Calculated properties

Q: What does a relaxation time of 10 fs in r²SCAN with spin-orbit coupling give for Cs2MgGe4 in F-43m (temperature: 300, doping: 20)?
A: The doping-optimized n-type power factor at 300 K for a 10 fs scattering time is 7.6 μW/(cm K²) and the maximum p-type power factor at 300 K (τ = 10 fs) is 32.2 μW/(cm K²).

Q: What does r²SCAN give for β-Li3N (temperature: 300, doping: 21)?
A: The doping-optimized n-type power factor at 300 K for a 10 fs scattering time is 5.1 μW/(cm K²), the maximum n-type power factor along the best axis at 300 K (τ = 10 fs) is 6.7 μW/(cm K²), the peak σS² along the most favorable axis relative to σS² along the least favorable axis at equal n-type doping (300 K) is 1.5, the conductivity mass for p-type doping of 10²¹ cm⁻³ at 300 K is 1.80 m_e, the N_v*K* (p = 10²¹ cm⁻³, T = 300 K) is 2.4 and the maximum p-type power factor at 300 K (τ = 10 fs) is 14.0 μW/(cm K²).